Simulation summary

compound; space group; case; functional; remark; result
initially bare ZrN(100), after adsorbing 9.5 Cl per nm²; -; 0.84 nm² cell; r²SCAN+rVV10; -; "WF 5.96 eV; modification-induced work function change, ΔΦ 3.68 eV"
IrSi; #62; isolated [100] wire in vacuum, 0.81 nm in diameter,, 20 atoms per repeat, as Ir10Si10; r2SCAN; "this method missed its lab check on elements' work functions; partly reconstructed from the ideal cut; counted from a Fermi level inside its gap"; work function Φ 4.84 eV
PtAl2; Fm-3m; free-standing 0.46 nm diameter [110] nanowire, 4 atoms per repeat, as Al3Pt; RPBE on rescaled r²SCAN geometries; this method missed its lab check on elements' work functions; work function Φ 4.06 eV
adsorbed SiH on the (100) surface of rhodium; -; 1.16 nm² cell; rev-vdW-DF2; -; "work function at a coverage of 10.3 per nm² 4.68 eV; adsorbate Bader charge, averaged over the adlayer, at 10.3 adsorbates/nm² 0.82 e; work function at a coverage of 12.0 per nm² 4.45 eV; adsorbate Bader charge, averaged over the adlayer, at 12.0 adsorbates/nm² 0.85 e; work function at a coverage of 13.8 per nm² 4.18 eV; adsorbate Bader charge, averaged over the adlayer, at 13.8 adsorbates/nm² 0.86 e"
Pt2Al3; #164; freestanding 0.8-nm-thick (10-10)-oriented thin film, 7 atomic layers, both faces Al-terminated; PBEsol on rescaled r²SCAN geometries; this method missed its lab check on elements' work functions; work function Φ 3.84 eV
Os2Al3; #139; freestanding 0.66-nm-thick (110)-oriented thin film, 3 atomic layers; PBEsol on rescaled r²SCAN geometries; this method missed its lab check on elements' work functions; work function Φ 4.87 eV
initially unpassivated gold (111) surface with fluorine adsorbed to an areal density of 13.7 atoms/nm²; -; 0.87 nm² cell; RPBE//r²SCAN+rVV10; "a rebuilt layer, which a real surface needn't reach; r2SCAN+rVV10 missed its lab check on level shifts"; "WF 6.92 eV; modification-induced work function change, ΔΦ 1.93 eV"
adlayer of CH3CH(CH2)CH3 on Al-terminated D023-ZrAl3(110); -; 1.47 nm² cell; rev-vdW-DF2; "the surface itself rearranges; may be far too high, as forms that rebuild the surface were set aside"; "work function at a coverage of 6.1 per nm² 4.18 eV; adsorbate Bader charge, averaged over the adlayer, at 6.1 adsorbates/nm² -0.71 e"
HfSi2; #63; freestanding 0.73-nm-thick (001)-oriented thin film, 4 atomic layers; PBEsol on rescaled r²SCAN geometries; this method missed its lab check on elements' work functions; work function Φ 4.41 eV
one Cd atom on free-standing graphene with a divacancy whose 4 rim atoms are replaced by N and O in turn; -; where it lands, in a periodic sheet of 70 atoms; r²SCAN+rVV10; -; work function on the adatom side of the sheet 3.88 eV
NbSi2; #180; freestanding 1.32-nm-thick (0001)-oriented thin film, 6 atomic layers; PBEsol on rescaled r²SCAN geometries; this method missed its lab check on elements' work functions; work function Φ 4.10 eV
initially unpassivated ruthenium (10-10) surface with iodine adsorbed to an areal density of 2.2 atoms/nm²; -; 0.92 nm² cell; rev-vdW-DF2//r²SCAN+rVV10; "r2SCAN+rVV10 missed its lab check on level shifts; r2SCAN+rVV10's magnetism here may be an artefact"; "WF 4.88 eV; modification-induced work function change, ΔΦ -0.13 eV"